| Crystal | Case | Functional | Remark | Result |
|---|---|---|---|---|
| Si-covered Mo(110) surface (atomic Si adlayer) | 1.12 nm² of surface per periodic cell | RPBE//rev-vdW-DF2 | - | mean energy of formation per adsorbate from SiH4(g) and H2(g) at 0.9 per nm² -0.89 eV; mean energy of formation per adsorbate from SiH4(g) and H2(g) at 2.7 per nm² -0.94 eV; mean energy of formation per adsorbate from SiH4(g) and H2(g) at 5.3 per nm² -0.88 eV; mean energy of formation per adsorbate from SiH4(g) and H2(g) at 8.0 per nm² -0.79 eV; mean energy of formation per adsorbate from SiH4(g) and H2(g) at 10.7 per nm² -0.76 eV; mean energy of formation per adsorbate from SiH4(g) and H2(g) at 14.3 per nm² -0.67 eV |
| adlayer of Cp on Si/Ti-terminated C54-TiSi2(131) (axes a < b < c) | 1.11 nm² of surface per periodic cell | RPBE//rev-vdW-DF2 | not checked against measurements; a forced packing, past saturation | mean energy of formation per adsorbate from CH4(g) and H2(g) at 4.5 per nm² 7.12 eV; mean energy of formation per adsorbate from CH4(g) and H2(g) at 5.4 per nm² 7.69 eV |
| CN adsorbed on Ru(10-11) | 0.93 nm² of surface per periodic cell | rev-vdW-DF2 | - | mean formation energy per adsorbate at 9.7 per nm², referenced to CH4(g), NH3(g) and H2(g) 2.06 eV; mean formation energy per adsorbate at 10.8 per nm², referenced to CH4(g), NH3(g) and H2(g) 2.27 eV |
| adlayer of atomic Si on Mo/Si-terminated tetragonal MoSi2(110) | 1.25 nm² of surface per periodic cell | r2SCAN+rVV10//rev-vdW-DF2 | not checked against measurements | mean energy of formation per adsorbate from SiH4(g) and H2(g) at 0.8 per nm² -0.49 eV; mean energy of formation per adsorbate from SiH4(g) and H2(g) at 2.4 per nm² -0.51 eV; mean energy of formation per adsorbate from SiH4(g) and H2(g) at 11.2 per nm² -0.35 eV; mean energy of formation per adsorbate from SiH4(g) and H2(g) at 13.6 per nm² -0.34 eV |